{"formula": "cubic CdS(111)A/Bi2Se3(0001)", "xc": "r2SCAN+rVV10", "work of separation (WoS) [J m-2]": 0.38, "shortest interfacial contact distance [Å]": 2.98, "dipole-induced potential shift at the interface [eV]": 0.40}
{"formula": "P-6m2 MoP(0001) on P63/mmc BaNiO3(10-10)", "xc": "r2SCAN+rVV10 with HSE06 band edges", "remark": "this method failed a lab check: a barrier's change between two metals on one substrate", "n-SBH [eV]": 0.43, "p-SBH [eV]": 2.77}
{"formula": "CdSnP2(110)/ZnSnP2(110) interface", "xc": "HSE", "remark": "not checked against measurements", "valence band offset E_v(CdSnP2) − E_v(ZnSnP2) [eV]": -0.01, "conduction band offset E_c(CdSnP2) − E_c(ZnSnP2) [eV]": -0.53}
{"formula": "Te(10-10) with a MoSi2(101) overlayer", "xc": "r2SCAN+rVV10 with HSE06 band edges", "remark": "this method failed a lab check: a barrier's change between two metals on one substrate", "n-SBH [eV]": 0.20, "p-SBH [eV]": 0.22}
{"formula": "Pnma Co2Si(100) on P63mc CdSe(11-20)", "xc": "r2SCAN+rVV10 with HSE06 band edges", "remark": "this method failed a lab check: a barrier's change between two metals on one substrate", "n-SBH [eV]": -0.14, "p-SBH [eV]": 1.59}
{"formula": "P21/c HfO2(11-1) on Fm-3m TiN(100)", "xc": "r2SCAN+rVV10", "remark": "this method missed its lab check", "clamped-ion relative permittivity of the film in the thickness direction": 4.52}
{"formula": "MgAg(110)/GaP(110)", "xc": "r2SCAN+rVV10", "remark": "this method failed a lab check: work of separation", "work of separation (WoS) [J m-2]": 1.31}
{"formula": "LaPb3(100)/MgTa2O6(101)", "xc": "r2SCAN+rVV10", "shortest interfacial contact distance [Å]": 2.30, "dipole-induced potential shift at the interface [eV]": -0.56}
{"formula": "MnW on amorphous ZrO2", "xc": "r²SCAN", "remark": "a learned potential made the glass", "Φ_m of the separated electrode [eV]": 4.292, "work of separation W_sep without relaxation [J m-2]": 3.176}
{"formula": "Si0.71875Ge0.28125/Si interface on a (110) Si substrate", "xc": "HSE06+SOC", "conduction band offset E_c(Si) − E_c(Si0.71875Ge0.28125) [eV]": -0.061, "valence band offset E_v(Si0.71875Ge0.28125) − E_v(Si) [eV]": 0.308, "calculated band gap E_g of Si0.71875Ge0.28125 [eV]": 0.876, "calculated band gap E_g of Si [eV]": 1.123}
{"formula": "a-ZrO2/Ti3Zr interface", "xc": "r²SCAN", "remark": "a learned potential made the glass", "Φ_m of the separated electrode [eV]": 3.547, "work of separation W_sep without relaxation [J m-2]": 4.799}
{"formula": "amorphous Er0.7Hf0.3O1.65 on 3C-SiC", "xc": "r²SCAN", "remark": "a learned potential made the glass; this method failed its lab check", "gate dielectric density [g/cm³]": 8.955, "relative permittivity of the insulating film at optical frequencies": 3.889}
{"formula": "Cd(0001) on CaO(110) (rock salt structure)", "xc": "r2SCAN+rVV10", "remark": "this method failed a lab check: a work of adhesion's change between two substrates", "interfacial cleavage energy [J m-2]": 1.17, "work of adhesion W_ad (at most 2γ_metal) [J m-2]": 0.92, "Young–Dupré contact angle [degrees]": 0}
{"formula": "Pm-3m Na3OCl(100) on P-3m1 CaCd2P2(0001)", "xc": "r2SCAN+rVV10", "work of separation (WoS) [J m-2]": 0.81, "shortest interfacial contact distance [Å]": 2.29, "dipole-induced potential shift at the interface [eV]": -1.59}
{"formula": "BaSi/4H-SiC(000-1) stack", "xc": "r2SCAN with HSE06 band edges", "remark": "this method failed its lab check", "n-SBH [eV]": 1.92, "p-SBH [eV]": 1.21}
{"formula": "a-Al2O3/TaZn interface", "xc": "r²SCAN", "remark": "a learned potential made the glass; this method failed a lab check: effective work function on HfO₂", "effective work function [eV]": 3.954}
{"formula": "Pt dopant on the interfacial Ti site of the Ti5Si3(0001)/Si(111) contact", "case": "1.95×10¹⁴ per cm²", "xc": "HSE", "remark": "another sort of site lies lower; a lone dopant may differ; an idealized interface; the same calculation in r2SCAN failed its lab check", "change in n-type Schottky barrier height (doped − undoped) [eV]": -0.05}
{"formula": "Si2N2O(110)/CuPd(110) interface", "xc": "r2SCAN+rVV10", "metal–substrate distance [Å]": 1.77}
{"formula": "interfacial phosphorus impurity on silicon lattice sites, IrSi(001) on Si(111)", "case": "1.3×10¹⁴ per cm²", "xc": "r²SCAN", "remark": "the contact is strongly strained; the reference site may not be converged; an idealized interface; this method failed its lab check", "E_seg (from bulk Si) [eV]": -0.66, "energy to transfer the dopant from the IrSi interior to the interface [eV]": -0.65, "partition energy ΔE_part (IrSi − Si) [eV]": -0.01}
{"formula": "VP on β-Ga2O3(100)", "xc": "r²SCAN", "interface energy per unit area [J m-2]": 1.86}
{"formula": "PdPb2/β-Ga2O3(100) stack", "xc": "r2SCAN with HSE06 band edges", "remark": "this method failed its lab check", "n-SBH [eV]": 0.24, "p-SBH [eV]": 3.95}
{"formula": "Ca4As2O(001) with a Ni3P(110) overlayer", "xc": "r2SCAN+rVV10 with HSE06 band edges", "remark": "this method failed a lab check: a barrier's change between two metals on one substrate", "n-SBH [eV]": 0.80, "p-SBH [eV]": 1.06}
{"formula": "Hf3Al3C5(0001)/PtSb(10-10)", "xc": "r2SCAN+rVV10", "work of separation (WoS) [J m-2]": 2.28, "shortest interfacial contact distance [Å]": 2.49, "junction contact potential [eV]": -0.95}
{"formula": "WTe2 on Mo0.75W0.25Se2", "xc": "r2SCAN+rVV10 with HSE06 band edges", "conduction band offset E_c(WTe2) − E_c(Mo0.75W0.25Se2) [eV]": 0.150}
{"formula": "amorphous Sr0.7Ge0.3O1.3 on Si", "xc": "dielectric-dependent PBE0", "remark": "a learned potential made the glass; this method failed its lab check", "calculated energy gap of the insulator [eV]": 5.158}
{"formula": "CeO2(111)/Mg(0001) interface", "xc": "r2SCAN+rVV10 with HSE06 band edges", "n-SBH [eV]": 0.62}
{"formula": "a-Si0.6Hf0.4O2 on SiGe", "xc": "dielectric-dependent PBE0", "remark": "a learned potential made the glass; this method failed its lab check", "calculated energy gap of the insulator [eV]": 7.980}
{"formula": "bilayer with PtSe2 on top of PtTeS", "xc": "r2SCAN+rVV10 with HSE06 band edges", "remark": "this method failed a lab check: barrier for holes", "valence band offset E_v(PtTeS) − E_v(PtSe2) [eV]": -0.444}
{"formula": "MgPSe3 on SiH", "xc": "HSE06 with r2SCAN's spin-orbit shift", "calculated band gap E_g of SiH [eV]": 2.907, "calculated band gap E_g of MgPSe3 [eV]": 3.039}
{"formula": "Ni2Si/diamond(110) stack", "xc": "r²SCAN", "interface energy per unit area [J m-2]": 4.33}
{"formula": "AgGaSe2(110) with a MoP(10-10) overlayer", "xc": "r2SCAN+rVV10 with HSE06 band edges", "remark": "this method failed a lab check: a barrier's change between two metals on one substrate", "n-SBH [eV]": 0.26, "p-SBH [eV]": 1.12}
{"formula": "boron impurity replacing silicon at the interface between type-B NiSi2(111) and Si(111)", "case": "1.95×10¹⁴ per cm²", "xc": "HSE", "remark": "a lone dopant may differ; an idealized interface; the same calculation in r2SCAN failed its lab check", "E(Si site, interior of Si) − E(main interface site) [eV]": 0.32, "energy at the substitutional site in the third Si atomic layer relative to the main interface site [eV]": 0.21, "E(Si site, 2nd atomic layer of Si) − E(main interface site) [eV]": 0.05, "energy change on moving the impurity from the main interface site to a substitutional site in the first silicon atomic layer [eV]": 0.00, "ΔE (substituting for Si in bulk NiSi2, relative to the main interface site) [eV]": 0.51}